Computed values

Compound & Space group & System & Method & Result \\
\hline
Y5NiSe4 & I4/m & - & HSE & density of states within about 0.2 eV of the Fermi level 0.555 states/eV per atom \\
Ti4SiCN & Cmc21 & - & HSE & density of states within about 0.4 eV of the Fermi level 0.320 states/eV per atom; energy of mixing from Ti4SiN2 and Ti4SiC2 in the Cmcm structure -16.40 meV/atom \\
tetragonal GdNi$_2$O$_4$ & I4$_1$/a, No. 88 & point defect Fe$_\text{Ni}$, 1-in-8 replacement & r²SCAN & density of states within about 0.4 eV of the Fermi level 0.209 states/eV per atom; spin polarisation near the Fermi level -70.89 %; net spin moment of the cell 34 μB; largest spin moment on one atom 6.753 μB \\
trigonal Rb$_2$LiRhBr$_6$(10-10) surface & P-3m1, No. 164 & 12.6-Å-thick slab & HSE12s+SOC & electron affinity 3.24 eV \\